{"compound": "AlBP2", "space_group": "R3m", "method": "DFT (r2SCAN)", "volume per atom [Å^3/atom]": 16}